First-principles data

Crystal; Space group; System; Functional; Density of states N(E) averaged over approximately E_F ± 0.4 eV [states/eV per atom]
Mo2Ru3Ni3; P-6m2, no. 187; silver on the ruthenium site, substitution level 1/9; PBEsol; 0.826
NbMo3S4Se4; Pmm2; Br substituting for S (next to 3 Mo), 1 in 16; r²SCAN+D3(BJ); 0.258
Au3Ag2Bi3; P63/mcm, no. 193; neutral gold on the silver site, 32-atom supercell; r²SCAN+SOC; 0.373
MgLaRhSi2; I-4m2, no. 119; antimony on the silicon site, substitution level 1/10; r2SCAN; 0.410
TiTa4NbC6; P3m1, no. 156; neutral tantalum on the niobium site, 48-atom supercell; r2SCAN; 0.310
AuAg14Bi; Amm2, no. 38; -; r²SCAN-L; 0.296
Ca2ScRh7P3; I-4m2, no. 119; lanthanum on the calcium site, substitution level 1/4; PBEsol; 0.621
Sc5S7; C2/m, no. 12; -; MVS; 0.237
Sr2HfAlO6; Fm-3m, no. 225; neutral aluminum monovacancy, 40-atom supercell; r2SCAN; 0.626
WMoC; P-3m1, no. 164; neutral molybdenum on the tungsten site, 24-atom supercell; r²SCAN+SOC; 0.480
Sc5Pd2As; Fmmm; neutral Pd-on-Sc antisite (11-fold site), 32-atom cell; PBEsol; 0.920
Ba9Ga4; I4/m; -; HSE06; 0.992